PBE+D3(BJ) run on LuNbP₂I₂ (Pm, #6), (100) biaxial strain, ε = +3% (remark: doubtful) finished: directionally averaged hole effective mass (harmonic mean) = 1.777 m₀
PBE+D3(BJ) run on Cd₂Zn₂S₃Se (P3m1, #156) finished: directionally averaged hole effective mass (harmonic mean) = 0.401 m₀